Simulation summary

## Ge$_{2}$Si$_{10}$H$_{3}$, 2D sheet
PBEsol results
ionization potential (IP): 4.4 eV

## lithium uranium bromide (Li2UBr6) (space group #163), 2D form, 2L
HISS results
remark: not the ground state
ionization potential (IP): 8.6 eV